tetragonal intermetallic MgPd5AlGa (space group I4mm); PET-OMat-S (machine-learned potential); B0: 131 GPa